With r²SCAN, we obtain for Y replacing Hf in a sheet of Hf<sub>3</sub>S<sub>4</sub>Se<sub>2</sub> (substitution level 1/12) an a-axis lattice constant of 6.412 Å, an out-of-plane distance between the outermost atoms of 3.088 Å, a mean dopant-site bond length (CN = 6) of 2.740 Å and a change in the in-plane area per atom of 0.725 %. With r²SCAN, we obtain for Ti3Sn in Pm-3m an a-axis lattice constant of 4.156 Å. Calculations on Hg replacing Ga in D03 GaFe<sub>3</sub> (substitution level 1/8) with r²SCAN yield an a-axis lattice constant of 5.834 Å, a mean dopant-site bond length (CN = 8) of 2.597 Å and an atomic volume change ΔΩ/Ω<sub>0</sub> of 2.049 %. Calculations on Si replacing As (next to 3 Ga and 1 In) in Ga<sub>3</sub>InAs<sub>3</sub>Sb in P3m1, No. 156 (substitution level 1/12) with r²SCAN yield an a-axis lattice constant of 4.136 Å, a c of 13.80 Å, a mean dopant-site bond length (CN = 4) of 2.455 Å and an atomic volume change ΔΩ/Ω<sub>0</sub> of -0.799 %. Calculations on Sb replacing Sn in SnRh<sub>2</sub>Y in P6<sub>3</sub>/mmc, No. 194 (substitution level 1/8) with r²SCAN yield an a-axis lattice constant of 4.453 Å, a c of 9.004 Å, a mean dopant-site bond length (CN = 6) of 2.666 Å and an atomic volume change ΔΩ/Ω<sub>0</sub> of -0.029 %. With GGA-PBEsol, we obtain for Co replacing Cr (next to 8 Al and 6 Cr) in AlCr in Pnma, No. 62 (substitution level 1/16) (remark: doubtful) an a-axis lattice constant of 8.466 Å, a length of lattice vector b of 4.141 Å, a c of 5.792 Å, a mean dopant-site bond length (CN = 14) of 2.711 Å and an atomic volume change ΔΩ/Ω<sub>0</sub> of 0.638 %. Calculations on Zn<sub>3</sub>Se<sub>2</sub>Te in F222, No. 22 with GGA-PBEsol yield an a-axis lattice constant of 5.793 Å, a length of lattice vector b of 5.794 Å, a c of 17.29 Å, a ρ<sub>calc</sub> of 5.513 g/cc, a nearest-neighbor distance averaged over all atoms of 2.484 Å and an average bond length from Te to its 4 closest atoms of 2.592 Å. Calculations on ZrHf<sub>2</sub>N<sub>2</sub> in R3m, No. 160 with r²SCAN yield an a-axis lattice constant of 3.215 Å and a c of 23.74 Å. With r²SCAN, we obtain for Al<sub>4</sub>CuNi<sub>2</sub>Ir in Pmm2, No. 25 an a-axis lattice constant of 2.926 Å, a length of lattice vector b of 5.804 Å and a c of 11.75 Å. Calculations on tetragonal ordered Rb0.5K0.5SrBi in P4mm with HSE yield an a-axis lattice constant of 5.721 Å, a c of 8.681 Å, a ρ<sub>calc</sub> of 4.195 g/cc, a nearest-neighbor distance averaged over all atoms of 3.465 Å and a ⟨d<sub>NN</sub>⟩ for Rb of 3.662 Å. Calculations on Co<sub>2</sub>TiSc in Fm-3m, No. 225 with GGA-PBEsol yield an a-axis lattice constant of 6.015 Å, a ρ<sub>calc</sub> of 6.431 g/cc, a nearest-neighbor distance averaged over all atoms of 2.604 Å and a shortest interatomic distance of 2.604 Å. Calculations on As replacing Si (site 2 of 3) in GeSi<sub>6</sub> in I4<sub>1</sub>/amd, No. 141 (dopant: As, 1.67%) with r²SCAN yield an a-axis lattice constant of 3.872 Å, a c of 38.26 Å, a mean dopant-site bond length (CN = 4) of 2.431 Å and an atomic volume change ΔΩ/Ω<sub>0</sub> of -0.017 %. With HSE, we obtain for In replacing Bi in Bi<sub>2</sub>O<sub>2</sub>Se in I4/mmm, No. 139 (dopant: In, 25%) an a-axis lattice constant of 3.912 Å, a c of 12.54 Å, a mean dopant-site bond length (CN = 4) of 2.222 Å and an atomic volume change ΔΩ/Ω<sub>0</sub> of 2.579 %. Calculations on Zn<sub>2</sub>Cd<sub>5</sub>Se<sub>3</sub>Te<sub>4</sub> in P1, No. 1 with GGA-PBEsol yield an a-axis lattice constant of 4.369 Å, a length of lattice vector b of 9.775 Å and a c of 10.74 Å. With r²SCAN, we obtain for Si replacing Ga (next to 1 N) in Ga<sub>3</sub>N<sub>2</sub>P in P3m1, No. 156 (substitution level 1/12) an a-axis lattice constant of 3.401 Å, a c of 8.419 Å, a ⟨d<sub>NN</sub>⟩ at the dopant site of 1.775 Å and an atomic volume change ΔΩ/Ω<sub>0</sub> of -0.059 %. Calculations on Ir<sub>8</sub>Fe<sub>3</sub> in C2/m, No. 12 with GGA-PBEsol yield an a-axis lattice constant of 8.401 Å, a length of lattice vector b of 3.755 Å, a c of 9.607 Å, a ρ<sub>calc</sub> of 19.36 g/cc, a nearest-neighbor distance averaged over all atoms of 2.639 Å and a β angle of the conventional unit cell of 105.2 °. With r²SCAN, we obtain for ZnBi2O4 in C2/m an a-axis lattice constant of 10.32 Å, a length of lattice vector b of 3.416 Å and a c of 6.657 Å. Calculations on AlIn<sub>3</sub>Se<sub>6</sub> in Cm, No. 8 with r²SCAN+D3(BJ) yield an a-axis lattice constant of 6.875 Å, a length of lattice vector b of 3.922 Å and a c of 19.30 Å. With r²SCAN, we obtain for BiIn<sub>3</sub>Ag<sub>2</sub> in Fmm2, No. 42 an a-axis lattice constant of 5.770 Å, a length of lattice vector b of 9.961 Å, a c of 9.913 Å, a ρ<sub>calc</sub> of 8.966 g/cc, a nearest-neighbor distance averaged over all atoms of 2.964 Å and a shortest interatomic distance of 2.885 Å. With r²SCAN, we obtain for Zr replacing Hf in CuPdHf<sub>2</sub> in P4/mmm, No. 123 (substitution level 1/16) an a-axis lattice constant of 3.271 Å, a c of 6.503 Å, a mean dopant-site bond length (CN = 14) of 3.048 Å and an atomic volume change ΔΩ/Ω<sub>0</sub> of 0.213 %. With GGA-PBEsol, we obtain for Ag<sub>2</sub>S<sub>2</sub>O<sub>7</sub> in P-1, No. 2 an a-axis lattice constant of 6.854 Å, a length of lattice vector b of 6.923 Å and a c of 6.978 Å. Calculations on In<sub>2</sub>Pd<sub>2</sub>ZnAu in Cm, No. 8 with r²SCAN yield an a-axis lattice constant of 7.805 Å, a length of lattice vector b of 4.515 Å, a c of 5.857 Å, a ρ<sub>calc</sub> of 11.34 g/cc, a nearest-neighbor distance averaged over all atoms of 2.720 Å and an average bond length from Zn to its 14 closest atoms of 3.030 Å. Calculations on Ti15WSn4C8P4 in P3m1 with r²SCAN yield an a-axis lattice constant of 6.352 Å and a c of 12.53 Å. Calculations on In replacing Pd (next to 2 Pd, 6 Ru and 4 Ta) in Pd<sub>3</sub>Ru<sub>3</sub>Ta<sub>2</sub> in Pmmm, No. 47 (substitution level 1/12) with r²SCAN yield an a-axis lattice constant of 3.937 Å, a length of lattice vector b of 4.036 Å, a c of 7.518 Å, a mean dopant-site bond length (CN = 12) of 2.816 Å and an atomic volume change ΔΩ/Ω<sub>0</sub> of 1.129 %.